Computed values

amorphous B38Na34Si28 oxide / r²SCAN+rVV10 (remark: a learned potential made the glass) / average bond length 1.892 Å / formation energy per atom -2.59 eV atom⁻¹